DFT results

- Ba1 La1 O6 Ru1 Sr1 in R3, uniaxial [11-20] strain of +1.5%: SCAN0 (remark: not the ground state) computed band gap 3.60 eV
- Ag1 Sr1 Zn1 in P-6m2, at the lattice parameters of SrAuAg: optB88-vdW density of states within about 0.2 eV of the Fermi level 0.624 states/eV per atom
- Ge1 Ir4 Si1 in P4/mmm: HSE06 hybrid DFT formation energy -0.35 eV/atom
- B1 In4 N1 P4 in R3m, at the lattice parameters of Ga4BNP4: PET-OMAD-S (machine-learned potential) (remark: without LO-TO splitting) highest zone-center phonon frequency 829 cm-1
- Ag2 Cu1 Mg1 in I4/mmm, biaxially strained by +1.2% in the (110) plane: DFT (PBEsol) density of states within about 0.2 eV of the Fermi level 0.295 states/eV per atom, mean Fermi velocity 12.02 10⁵ m/s, energy relative to the unstrained cell 2.044 meV/atom, mean in-plane stress, positive in tension 1.796 GPa
- AuCu4Sb in F-43m: DFT (PBEsol) computed band gap 0.00 eV
- Ta3Sc2Zn in P4/mmm: PET-OMat-S (machine-learned potential) (remark: without LO-TO splitting) highest zone-center phonon frequency 194 cm-1
- Al2 B2 Ga1 P5 in Cm, uniaxial [010] strain of +3%: PET-OMAD-S (machine-learned potential) lowest optical phonon at the zone centre (negative if imaginary) 102.2 cm⁻¹
- HfNi2Si2 in I4/mmm, at 20 GPa: DFT-LDA volume 11.9 Å³/atom
- Ca1 Ge2 Y1 in Amm2: PET-OMAD-S (machine-learned potential) shear modulus (Hill average) 42.99 GPa, Young's modulus (Hill average) 105.9 GPa, Poisson's ratio (Hill average) 0.232, longitudinal speed of sound in a polycrystal 4.955 km/s, transverse speed of sound in a polycrystal 2.928 km/s, elastic Debye temperature 341.1 K
- Ca3Zn3Bi2SbH3 in R3: HSE06 hybrid DFT (remark: doubtful: it includes the strain energy of another functional's geometry) energy of mixing from CaZnSbH and CaZnBiH in the P3m1 structure 0.618 meV/atom
- η-Ti3N2: SevenNet-0 (machine-learned potential) (remark: without LO-TO splitting) highest zone-center phonon frequency 458 cm-1